When Nb3CrC2 (Cm, No. 8) is calculated with GGA-PBEsol, the mean distance from the Cr site to its 3 nearest neighbours is 2.006 Å.